Calculated properties

Calculations on the reaction [C6H13S]* + Mo(CO)6 → [C6H13S]Mo(CO)5* + CO at a full inhibitor layer of hexanethiol (bound by HexSH → C6H13S* + ½ H2; 5.6 per nm²) on bare TiN(100) surface (supercell area 1.78 nm², p_gas = 10 Pa) with transition-state theory on rev-vdW-DF2//r2SCAN+rVV10 (remark: not checked against measurements; from a constrained structure, not a true saddle; with estimated vibrations) yield a log10 of the reactive sticking coefficient at 250 °C of -63.3.
With transition-state theory on HSE06-D3(BJ)//r2SCAN+rVV10, we obtain for the reaction O-H* + Hf(MeCp)2Me2 → O-Hf(MeCp)2Me* + CH4 (Hf(MeCp)2Me2 = dimethylbis(methylcyclopentadienyl)hafnium) at a full inhibitor layer of acetylacetone (enol) (bound by Hacac + OH* → C5H7O2* + H2O; 3.3 per nm²) on a-HfO₂ (6.7 OH/nm²) (supercell area 1.19 nm², p_gas = 10 Pa) (remark: not checked against measurements; from a constrained structure, not a true saddle; one patch of a glass that a learned potential made; the final products' energy is unknown; with estimated vibrations) a log10 of net reaction events per site per second at 150 °C, disregarding competing reactions of -39.2, a log10 of net reaction events per site per second at 250 °C, disregarding competing reactions of -32.3 and a log10 of net reaction events per site per second at 350 °C, disregarding competing reactions of -27.6.
With rev-vdW-DF2//r2SCAN+rVV10, we obtain for the reaction C2H5S* → C2H5* + S* at a full inhibitor layer of diethyl disulfide (bound by Et2S2 → 2 C2H5S*; 2.5 per nm²) on Ru(0001) (clean surface) (simulation cell cross-section 1.57 nm²) (remark: r2SCAN+rVV10 missed its lab check on layers' densities and losses) an energy barrier to reaction of 0.50 eV.
With transition-state theory on rev-vdW-DF2//r2SCAN+rVV10, we obtain for the reaction Hf(MeCp)2Me(OMe) → C14H19HfO* + H* (by C-H scission; Hf(MeCp)2Me(OMe) = methoxo(methyl)bis(methylcyclopentadienyl)hafnium) at a full inhibitor layer of butanethiol (bound by BuSH → C4H9S* + ½ H2; 6.1 per nm²), less one molecule per cell, on bare W(110) (1.48 nm² cell, gas at 10 Pa) (remark: not checked against measurements; an unconfirmed saddle; assumes that the H is carried off; the reference layer relaxed to a lower form; with estimated vibrations) a log10 of net reaction events per site per second at 150 °C, disregarding competing reactions of -22.4, a log10 of net reaction events per site per second at 250 °C, disregarding competing reactions of -18.9 and a log10 of net reaction events per site per second at 350 °C, disregarding competing reactions of -16.6.
Calculations on the reaction O-[C3H9Si]* + NiCp2 → O-Ni(C5H5)* + [C3H9Si]C5H5 (NiCp2 = bis(cyclopentadienyl)nickel) at a full inhibitor layer of (dimethylamino)trimethylsilane (bound by SiMe3(NMe2) + H* → SiC3H9* + C2H7N; 0.7 per nm²) on SiOCH model surface of methylated a-SiO₂ (2.8 Si-CH₃/nm², 1.4 OH/nm²) (simulation cell cross-section 1.45 nm²) with rev-vdW-DF2//r2SCAN+rVV10 (remark: not checked against measurements; one patch of a glass that a learned potential made; the slab may have a lower form) yield an E(adsorbed products) − E(separated reactants) of 0.82 eV.